Computed values

* Al18Fe8Si5 (#148): r²SCAN bulk modulus 143 GPa
* TaSc2B6 (#191): r²SCAN bulk modulus 232 GPa
* In2HgTe4 (#146): r²SCAN bulk modulus 20 GPa [experiment: In2HgTe4 (defect stannite, I-42m): bulk modulus = 29.9 GPa (single crystal, 77 K or room temperature, ultrasonic pulse superposition)]
* Mg2VO4 (I41/amd): r²SCAN+U bulk modulus 169 GPa
* WMn2 (P63/mmc): r²SCAN bulk modulus 158 GPa
* Hf2MoO6 (P-1): r²SCAN+U bulk modulus 239 GPa
* Pd4Rh4Ge (#139): r²SCAN bulk modulus 201 GPa
* V2MgN3 (#194): r²SCAN bulk modulus 271 GPa
* VCdAgO4 (#62): r²SCAN bulk modulus 105 GPa
* BeZn3S4 (#121): r²SCAN bulk modulus 83 GPa
* CuNiTe2 (P-3m1): r²SCAN bulk modulus 91 GPa
* TiCs2O3 (#64): r²SCAN+U bulk modulus 30 GPa